| Formula | Space group | System | Functional | Remark | Binding energy (positive if they attract) [eV] |
|---|---|---|---|---|---|
| Mo | Im-3m | B-O pair (interstitial B and interstitial O), 108-site supercell, 2.92 Å apart, sharing 1 host neighbour, B beside 6 Mo, O beside 5 Mo | r²SCAN | not checked against measurements; the interaction reaches far, so further shells and periodic images may matter | 0.509 |
| Al | Fm-3m | Mo-H pair (Mo on Al's site and interstitial H), 108-site supercell, 1.75 Å apart, sharing 4 host neighbours, H beside 5 Al | RPBE on rescaled r2SCAN geometries | not checked against measurements | 0.204 |
| Ru (ruthenium) | P6<sub>3</sub>/mmc, No. 194 | substitutional-interstitial Mn-C pair (Mn on the Ru site), 96-site supercell, pair separation 1.97 Å, 4 common host neighbors, C coordinated by 5 Ru | r²SCAN | not checked against measurements; the functionals find different magnetic states | 0.311 |